Computed values

Within vdW-DF-cx, a 2D sheet of W₂Mo₂Te₅Se₃ (remark: doubtful: it includes the strain energy of another functional's geometry) is found to have an alloy formation energy referenced to the corresponding WMoTe₄ and WMoSe₄ sheets of 12.63 meV/atom.